First-principles data

When a (110) slab of tetragonal lanthanum carbide [No. 139] (11.2 Å film) is calculated with r2SCAN, the average DOS within approximately ±0.2 eV of the Fermi level is 0.360 states/eV per atom.
We ran PBE on vanadium replacing Zr in Ti3ZrN4 [No. 65] (1 in 4) and found that its unit cell dimension a is 6.105 Å, its unit-cell parameter b is 8.627 Å, its lattice constant c is 3.056 Å, its average distance from the dopant site to its 6 nearest neighbors is 2.153 Å and its relative variation of the volume per atom is -1.918 %.
When neutral S_Bi in sodium bismuth disulfide [No. 166] (28-atom cell) is calculated with PBE, the net spin magnetisation per cell is 0.999 Bohr magnetons and the maximum local spin moment is 0.266 Bohr magnetons.
When the (0001) surface of corundum-type V2O3 [R-3c] (4.8 Å film) is calculated with PBE, the surface energy per unit area is 1.42 J/m^2.
We ran PBE on W_Mo (site 1 of 3) in MoTiN2 [No. 174] (1 in 9) (remark: doubtful) and found that its average DOS within approximately ±0.4 eV of the Fermi level is 0.232 states/eV per atom.
We ran PBEsol on a (10-10) slab of Mo3TaN4 [No. 164] (7.4 Å film) and found that its electron work function is 4.63 eV.
When a (110) slab of Ca8SrBa [No. 83] (12.4 Å film) is calculated with LDA, the average DOS within approximately ±0.2 eV of the Fermi level is 1.119 states/eV per atom.
When neutral Ti_Pt (next to 3 S and 3 Se) in Pt2TiS2Se4 [No. 156] (36-atom cell) is calculated with rev-vdW-DF2, the average DOS within approximately ±0.4 eV of the Fermi level is 0.345 states/eV per atom.
We ran PBEsol on a (11-20) slab of CuAl [No. 187] (8.3 Å film) and found that its surface energy per unit area is 1.28 J/m^2.
When BaSrHfTiO6 [I-4] is calculated with SevenNet-0 (machine-learned potential) (remark: doubtful: the cell and its end members may not have kept one structure), the E_mix (ref. BaSrHf2O6 and BaSrTi2O6, both I-42m) is 5.717 meV per atom.
We ran WC on a thin film exposing the (001) face of nickel monosilicide (about 8 Å thick) and found that its average DOS within approximately ±0.2 eV of the Fermi level is 0.508 states/eV per atom.
In experiments on Mg0.5Zn0.5O (alloy), the band gap is 4.5 eV (film). When MgZnO2 [P-4m2] is calculated with mBJ, the theoretical band gap Eg is 3.80 eV.
We ran PET-OMat-S (machine-learned potential) on Ni2CoSi6 [No. 139] and found that its cell volume per atom is 13.0 Å³/atom.
When a (001) slab of tetrarooseveltite (bismuth orthoarsenate) (8.7 Å film) is calculated with PBE+D3, the theoretical band gap Eg is 2.60 eV.
When In3Ag12Au [No. 47] is calculated with r2SCAN, the unit cell dimension a is 4.176 Å, the unit-cell parameter b is 5.912 Å and the lattice constant c is 11.75 Å.
We ran rev-vdW-DF2 on TiWSe4 [No. 51] and found that its average DOS within approximately ±0.4 eV of the Fermi level is 0.549 states/eV per atom.